DFT results

Crystal  Symmetry  Method  E_form [eV atom⁻¹]  lab value
HfSi  Cmcm  r2SCAN meta-GGA  -0.85  HfSi (Pnma): formation enthalpy = -142.26 kJ/mol
PrNi2B2C  I4/mmm, #139  r2SCAN meta-GGA  -0.47  -
MnPtO4  P21/c, #14  r²SCAN+U  -1.24  -
Ge2SbTe4  R-3m, #166  rev-vdW-DF2  -0.08  -
Nb3Ge2  P4/mbm, #127  r2SCAN meta-GGA  -0.49  -
CaFe2O4-type monocalcium gallate  -  HSE06 hybrid DFT  -2.28  -
KNaCaSiS4  P2, #3  HSE06 hybrid DFT  -1.42  -
Ni3Sn  P63/mmc  r2SCAN meta-GGA  -0.13  formation enthalpy = -93.8 kJ/mol, or -0.243 eV/atom (LT, 298 K)
AlWO4  Immm, #71  r2SCAN meta-GGA  -2.70  -
SrZn2F6  P-31m  r2SCAN meta-GGA  -3.13  -
IrGaGe  C2/m, #12  r2SCAN meta-GGA  -0.37  -
HfV2O7  Pa-3  r²SCAN+U+rVV10  -2.76  -
MgZn4S5  I-4  r2SCAN meta-GGA  -1.11  -
MgPdF6  R-3  DFT-LDA  -2.34  -
Fe5Co24  I-43m, #217  r2SCAN meta-GGA  -0.01  -
TaSi2P4  R3m, #160  r²SCAN+rVV10  -0.37  -
Zn2In  P63/mmc, #194  r2SCAN meta-GGA  0.07  -
MgCd3Si4P8  C2, #5  HSEsol  -0.32  -
Rb3In3BiSb2  P4/nmm, #129  r²SCAN+rVV10  -0.42  -
LiCaTiTaO6  P21  r2SCAN meta-GGA  -3.19  -
Si2BO4N  P63/m, #176  r²SCAN+rVV10  -2.55  -
Na3MgFe2(PO4)3  C2/c  r²SCAN+U  -2.42  -
Rb3PO4  Pnma  r2SCAN meta-GGA  -2.36  -
GeSbTe  P3m1, #156  HSEsol  -0.04  -